Computed values

Crystal, Symmetry, Case, Theory, Result
NbSn2PtTe8, P2/m, -, MS1, mean density of states in a window of roughly ±0.4 eV centred on EF 0.532 states/eV per atom
NbCo6Si5, Cmmm, at 6 GPa, mBEEF, mean density of states in a window of roughly ±0.4 eV centred on EF 0.624 states/eV per atom
AlZr5C6, C2/m, -, DFT (PBEsol), mean density of states in a window of roughly ±0.4 eV centred on EF 0.335 states/eV per atom
CsUZrTe5, Pmma, -, r2SCAN meta-GGA, mean density of states in a window of roughly ±0.4 eV centred on EF 0.528 states/eV per atom; electron spin polarization in an energy window around EF 49.57 %; largest single-site spin moment (m_max) 2.282 μ_B
ordered W0.0625Mo0.9375, Pm-3m, -, vdW-DF3-opt2, mean density of states in a window of roughly ±0.4 eV centred on EF 0.654 states/eV per atom
TaMoRu2Ni2Si6, Cm, uniaxially strained by +2% along [001], BEEF-vdW, mean density of states in a window of roughly ±0.4 eV centred on EF 0.430 states/eV per atom; strain-induced change in total energy 1.268 meV/atom; axial stress under uniaxial loading (tensile positive) 1.203 GPa
Ge7Si4C3, R3m, +0.8% (0001) biaxial strain, GFN1-xTB (tight binding), mean density of states in a window of roughly ±0.4 eV centred on EF 0.132 states/eV per atom
TaWSSe3, P-3m1, under 6 GPa pressure, r2SCAN+D3(BJ), mean density of states in a window of roughly ±0.4 eV centred on EF 0.320 states/eV per atom
Ti2NbSn, P4_2/mmc, fixed Ti2VSn cell, r2SCAN meta-GGA, mean density of states in a window of roughly ±0.4 eV centred on EF 1.312 states/eV per atom
Pt10PbSi, Pmmm, -, DFT (PBEsol), mean density of states in a window of roughly ±0.4 eV centred on EF 0.781 states/eV per atom; arithmetic mean of the Voigt and Reuss shear moduli 48.19 GPa; VRH Young's modulus 135.6 GPa; Voigt-Reuss-Hill Poisson ratio ν_VRH 0.407; longitudinal acoustic velocity (polycrystalline average) 3.953 km/s; vt (polycrystal) 1.567 km/s
VO2 (vanadium dioxide), Cmcm, +1.5% (001) biaxial strain, DFT (PBEsol), mean density of states in a window of roughly ±0.4 eV centred on EF 0.423 states/eV per atom; electron spin polarization in an energy window around EF 81.96 %; largest single-site spin moment (m_max) 1.573 μ_B; strain-induced change in total energy 3.514 meV/atom; direction-averaged in-plane stress σip (positive for tension) 3.668 GPa
TiNiPt2AlGa, Pmm2, "Pmm2 configuration, 100% heteroatomic pairs", HSE06 hybrid DFT, mean density of states in a window of roughly ±0.4 eV centred on EF 0.474 states/eV per atom
ScCrO4, I41/amd, spins alternating (001) planes, DFT-LDA, mean density of states in a window of roughly ±0.4 eV centred on EF 0.437 states/eV per atom; largest single-site spin moment (m_max) 0.734 μ_B
Y2ScRu9, R-3m, -, DFT (PBEsol), mean density of states in a window of roughly ±0.4 eV centred on EF 1.286 states/eV per atom; electron spin polarization in an energy window around EF 0.15 %; largest single-site spin moment (m_max) 0.093 μ_B
Y2Co6Al3B, P-6m2, fixed Y2Ir6Al3B cell, DFT-LDA, mean density of states in a window of roughly ±0.4 eV centred on EF 1.267 states/eV per atom; largest single-site spin moment (m_max) 0.000 μ_B
Hf2Sn3Se10, C2/m, +1.5% (001) biaxial strain, vdW-DF2, mean density of states in a window of roughly ±0.4 eV centred on EF 0.272 states/eV per atom
NiCu3Al8, C222, under 12 GPa pressure, DFT (PBEsol), mean density of states in a window of roughly ±0.4 eV centred on EF 0.358 states/eV per atom
SrCaIr3Rh, R-3m, -, LAK, mean density of states in a window of roughly ±0.4 eV centred on EF 0.858 states/eV per atom
NbW3S4Se4, P-6m2, -, GFN1-xTB (tight binding), mean density of states in a window of roughly ±0.4 eV centred on EF 0.446 states/eV per atom
Hf4Pt2In5, P2/m, -2.25% biaxial strain in the (001) plane, MS-B86bl, mean density of states in a window of roughly ±0.4 eV centred on EF 0.525 states/eV per atom
PdNi6Si4, P3m1, fixed PdNi6Ge4 cell, r2SCAN-L, mean density of states in a window of roughly ±0.4 eV centred on EF 0.565 states/eV per atom
Mg4Ta2Pd3Pt3, P4/mmm, -, HSE06 hybrid DFT, mean density of states in a window of roughly ±0.4 eV centred on EF 0.346 states/eV per atom
HgSnBi2, P4_2/mmc, -, DFT (PBEsol), mean density of states in a window of roughly ±0.4 eV centred on EF 0.518 states/eV per atom; frequency of the highest optical mode at Γ in the computed cell 91.05 cm^-1
Hf5Te6Se2, C2/m, -, OFR2, mean density of states in a window of roughly ±0.4 eV centred on EF 0.459 states/eV per atom